Computed values

r2SCAN run on Mg₇RuY₃ [P6₃/mmc] finished: electrical resistivity at 300 K = 36.0 μΩ·cm
PBEsol with spin–orbit coupling run on Al₂Sn₂Sr₃ [Immm] finished: electrical resistivity at 300 K = 61.0 μΩ·cm
PBEsol with spin–orbit coupling run on fcc elemental lead finished: electrical resistivity at 300 K = 22.0 μΩ·cm; vs measured: resistivity 20.8 μΩ cm (291 K, drawn)
r2SCAN run on Pd₇Se₄ [P2₁2₁2] finished: electrical resistivity at 300 K = 93.0 μΩ·cm
r2SCAN run on In₃Rh₂Ti₃ [P6̄2m] finished: electrical resistivity at 300 K = 55.0 μΩ·cm
r2SCAN run on Sc3ZnO [Cmcm] finished: electrical resistivity at 300 K = 52.0 μΩ·cm
PBEsol run on B₂FeRh₅Sc₂ [P4/mbm] finished: electrical resistivity at 300 K = 38.0 μΩ·cm
r2SCAN run on CoGe₂ (cobalt digermanide) [Cmce] finished: electrical resistivity at 300 K = 18.0 μΩ·cm; vs measured: CoGe2 (phase not stated): resistivity 35 μΩ cm
r2SCAN run on B2 YMg [Pm-3m] finished: electrical resistivity at 300 K = 31.0 μΩ·cm
PBEsol run on MnNi4 [Immm] finished: electrical resistivity at 300 K = 26.0 μΩ·cm
r2SCAN run on Ag₂GeLi [Fm3̄m] finished: electrical resistivity at 300 K = 13.0 μΩ·cm
r2SCAN run on LiO2 [Immm] finished: electrical resistivity at 300 K = 62.0 μΩ·cm
r2SCAN run on CaPtSi [P2₁3] finished: electrical resistivity at 300 K = 27.0 μΩ·cm
PBEsol with spin–orbit coupling run on As₂LaPt₂Sr [P3̄m1] finished: electrical resistivity at 300 K = 32.0 μΩ·cm
r2SCAN run on AlHoNi [P6̄2m] finished: electrical resistivity at 300 K = 40.0 μΩ·cm
PBEsol with spin–orbit coupling run on B2 OsZr finished: electrical resistivity at 300 K = 4.6 μΩ·cm